Computed values

Task: estimate the optB86b-vdW result for a Pb dopant on a Ta site in tantalum disilicide (space group P3212, trigonal) (1 out of 9).
Answer: DOS near E_F (about ±0.4 eV) 0.321 states/eV per atom

Task: estimate the optB88-vdW result for Sc5Cu2 (space group C2/c).
Answer: DOS near E_F (about ±0.4 eV) 1.087 states/eV per atom

Task: estimate the DFT-PBEsol result for Au3In2Sb (space group Cmcm, orthorhombic).
Answer: DOS near E_F (about ±0.4 eV) 0.370 states/eV per atom, modulus of rigidity (Hill average) 20.86 GPa, polycrystalline Young's modulus (Hill) 58.14 GPa, Poisson's ratio from the Hill-averaged bulk and shear moduli 0.394, longitudinal acoustic velocity (polycrystalline average) 3.186 km s⁻¹ and transverse sound velocity v_t of the polycrystalline aggregate 1.334 km s⁻¹

Q: What does DFT-PBEsol give for a Sn dopant on a Ti site (next to 4 C and 2 N) in HfTi3C2N2 (space group P4/mmm, tetragonal) (1 out of 12)?
A: The DOS near E_F (about ±0.4 eV) is 0.296 states/eV per atom.

Task: estimate the DFT-PBEsol result for a neutral B antisite on the Pt site in CaLaPt2Ni6B2 (space group P6/mmm, hexagonal) (calculated in a cell of 36 atoms).
Answer: DOS near E_F (about ±0.4 eV) 0.440 states/eV per atom

Task: estimate the DFT-PBEsol result for a P dopant on a S site (next to 1 Cu and 3 Rh) in Rh3Cu3S8 (space group R-3m, rhombohedral) (x_P = 3.12%).
Answer: DOS near E_F (about ±0.4 eV) 0.570 states/eV per atom

Task: estimate the DFT-HSE06 result for Pb substituting for Ag in Ti2Ag (space group I4/mmm) (1 in 9).
Answer: DOS near E_F (about ±0.4 eV) 0.492 states/eV per atom

Q: What does MS0 give for Cr4AgZnSe8 (space group F-43m, cubic)?
A: The DOS near E_F (about ±0.4 eV) is 0.286 states/eV per atom, the spin polarization ratio near the Fermi energy is 39.09 % and the largest local magnetic moment (spin contribution) is 2.998 Bohr magnetons.

Q: What does r²SCAN+rVV10 give for TaMoRh3Co3 (space group P-6m2, hexagonal)?
A: The DOS near E_F (about ±0.4 eV) is 0.668 states/eV per atom, the spin polarization ratio near the Fermi energy is -24.92 % and the largest local magnetic moment (spin contribution) is 1.322 Bohr magnetons.

Q: What does HSEsol give for Mg5Rh6Sn (space group C2/m, monoclinic)?
A: The DOS near E_F (about ±0.4 eV) is 0.312 states/eV per atom.

Task: estimate the DFT-HSE06 result for a neutral Mo vacancy in MoRu4Al3 (space group P4/mmm, tetragonal) (calculated in a cell of 32 atoms).
Answer: DOS near E_F (about ±0.4 eV) 0.435 states/eV per atom

Q: What does DFT-r2SCAN give for PtNiAl3 (space group P3m1)?
A: The DOS near E_F (about ±0.4 eV) is 0.221 states/eV per atom.

Task: estimate the DFT-r2SCAN result for a Co dopant on a Mg site in MgY2N (space group P63/mmc, hexagonal) (1 out of 8).
Answer: DOS near E_F (about ±0.4 eV) 0.623 states/eV per atom, spin polarization ratio near the Fermi energy -3.59 %, cell spin magnetic moment 5.905 Bohr magnetons and largest local magnetic moment (spin contribution) 2.008 Bohr magnetons

Task: estimate the DFT-r2SCAN result for MgY2S3 (space group P-3m1, trigonal) (remark: doubtful).
Answer: DOS near E_F (about ±0.4 eV) 0.237 states/eV per atom

Task: estimate the r²SCAN+SOC result for a neutral Zr vacancy (site 2 of 2) in Hf4Zr2C3N3 (space group Pmm2, orthorhombic) (calculated in a cell of 24 atoms).
Answer: DOS near E_F (about ±0.4 eV) 0.125 states/eV per atom

Q: What does DFT-HSE06 give for a Zr dopant on a Ta site in TaNbWMo (space group Cmm2, orthorhombic) (1 out of 9) (remark: doubtful)?
A: The DOS near E_F (about ±0.4 eV) is 0.591 states/eV per atom.

Q: What does TM give for Ru5CoAl6 (space group P4/mmm, tetragonal)?
A: The DOS near E_F (about ±0.4 eV) is 0.711 states/eV per atom.

Task: estimate the DFT (LDA) result for niobium disulfide (space group P42/mnm, tetragonal).
Answer: DOS near E_F (about ±0.4 eV) 0.580 states/eV per atom

Task: estimate the optB88-vdW result for a neutral Ir antisite on the La site in LaIrSbO (space group P4/nmm, tetragonal) (calculated in a cell of 32 atoms).
Answer: DOS near E_F (about ±0.4 eV) 0.292 states/eV per atom

Q: What does DFT-HSE06 give for BaZn2AlGe (space group I4mm, tetragonal)?
A: The DOS near E_F (about ±0.4 eV) is 0.271 states/eV per atom.

Q: What does DFT-r2SCAN give for a Br dopant on a W site in WAlO4 (space group Cmmm, orthorhombic) (1 out of 4) (remark: doubtful: the average over energy may be far from the value at the Fermi level itself, and can even change the other way)?
A: The DOS near E_F (about ±0.4 eV) is 0.222 states/eV per atom.

Task: estimate the DFT-PBEsol result for a neutral He interstitial in Ti6InBi (space group Pm-3) (32-atom cell).
Answer: DOS near E_F (about ±0.4 eV) 1.421 states/eV per atom

Task: estimate the DFT-HSE06 result for Ti8Pb3SiN4 (space group R-3m, rhombohedral).
Answer: DOS near E_F (about ±0.4 eV) 0.471 states/eV per atom and energy of mixing ΔE_mix (reference states: Ti2PbN and Ti2SiN, both in space group R-3m) 36.04 meV atom⁻¹

Task: estimate the DFT-PBEsol result for MnCo2Ge (space group Fm-3m, cubic).
Answer: DOS near E_F (about ±0.4 eV) 0.412 states/eV per atom, spin polarization ratio near the Fermi energy 60.50 % and largest local magnetic moment (spin contribution) 2.902 Bohr magnetons
As measured, it has an ordered moment of 3.61 μB (for Mn, spin moment, neutron scattering).

Task: estimate the OFR2 result for Au substituting for Ni in CrPt2Ni (space group I-4m2) (1 in 8).
Answer: DOS near E_F (about ±0.4 eV) 1.121 states/eV per atom, cell spin magnetic moment 0.004 Bohr magnetons and largest local magnetic moment (spin contribution) 2.692 Bohr magnetons

Task: estimate the DFT (LDA) result for a neutral Ge antisite on the Te site (site 2 of 2) in Sc8Ge3BiTe4 (space group R-3m, rhombohedral) (calculated in a cell of 32 atoms).
Answer: DOS near E_F (about ±0.4 eV) 0.282 states/eV per atom

Q: What does DFT-PBEsol give for a neutral La vacancy in SrLaTi2O6 (space group I-42m, tetragonal) (calculated in a cell of 40 atoms) (remark: doubtful: the average over energy may be far from the value at the Fermi level itself, and can even change the other way)?
A: The DOS near E_F (about ±0.4 eV) is 0.171 states/eV per atom.

Q: What does DFT-HSE06 give for Ti4AlSiN2 (space group P-6m2, hexagonal)?
A: The DOS near E_F (about ±0.4 eV) is 0.339 states/eV per atom.

Q: What does GAM give for a Pb dopant on a Si site in orthorhombic platinum silicide (space group Pnma, orthorhombic) (x_Pb = 6.25%)?
A: The DOS near E_F (about ±0.4 eV) is 0.264 states/eV per atom.

Q: What does optB88-vdW give for NbV3Au2 (space group Amm2, orthorhombic)?
A: The DOS near E_F (about ±0.4 eV) is 0.850 states/eV per atom.

Q: What does SOGGA give for a P dopant on a Sb site in Cu3SbS4 (space group Pmn21, orthorhombic) (1 out of 4)?
A: The DOS near E_F (about ±0.4 eV) is 0.191 states/eV per atom.

Q: What does DFT-PBEsol give for Mg4Rh2AuCu (space group R-3m, rhombohedral)?
A: The DOS near E_F (about ±0.4 eV) is 0.379 states/eV per atom.